When BiAuCsRb [Ama2, No. 40] is calculated with PBEsol, the min. optical phonon freq. at Γ (imag. as negative) is 25.08 cm^-1.
We ran PBEsol on Ti2CN4 [P-3m1] and found that its bulk modulus B is 184 GPa.
We ran rVV10 on Ta2Fe2Te5Se [Pm, No. 6] and found that its net spin moment is 0.4 μB per atom.
We ran r2SCAN-L on Ir3Rb2CsTe6 [Cm, No. 8] (remark: doubtful) and found that its hole eff. mass (directional harmonic avg.) is 1.234 m_e.
We ran r2SCAN+D3(BJ)-ATM on Al3CuP2Se2 [P-4m2, No. 115] and found that its electron effective mass is 0.41 m_e.
When LaV2CoIr [Cmcm] (on the lattice of LaTi2CoIr) is calculated with r2SCAN (remark: without LO-TO splitting), the top zone-centre optical mode is 304 cm^-1.
When MgCdZn2Te2Se2 [C2] is calculated with r2SCAN+D3(BJ) (remark: doubtful: it includes the strain energy of another functional's geometry), the formation energy per atom is -0.8 eV/atom.
When LaRa2PO6 [Fm-3m, No. 225] is calculated with PET-MAD-S 1.6 (machine-learned potential), the bulk modulus B is 144 GPa.
When P8SeS3 [Cm] is calculated with vdW-DF3-opt2, the electron effective mass is 0.36 m_e.
When GaBr2I [P-1, No. 2] is calculated with PET-MAD-S 1.6+D3(BJ) (machine-learned potential), the min. optical phonon freq. at Γ (imag. as negative) is 30.67 cm^-1.
We ran HSE06 on Ga2Al2PBi3 [R3m] and found that its computed Eg is 0.0 eV.
When Pt3PdHf2 [P4mm, No. 99] is calculated with MS-B86bl, the DOS within ~0.2 eV of EF is 0.584 states/eV per atom.
When SnPb3MgS5 [R3m, No. 160] (ε_[0001] = -2.4%, uniaxial) is calculated with PBE0-1/3, the computed Eg is 1.5 eV.
When Ga5PAs2Sb2 [Imm2, No. 44] is calculated with r2SCAN, the theoretical density is 5.243 g/cm3, the mean nearest-neighbour distance is 2.459 Å, the unit-cell parameter a is 4.110 Å, the b lattice parameter is 20.50 Å, the lattice parameter c is 5.811 Å and the average Ga-site bond length (4 nearest neighbors) is 2.518 Å.
We ran DD-PBE0 on BaSb2As2O11 [R-3m, No. 166] and found that its computed Eg is 4.5 eV.
When GeZr2S3Se3 [P3m1, No. 156] (+1.5% biaxial strain parallel to (10-10)) is calculated with vdW-DF2, the cell volume per atom is 27 Å³/atom.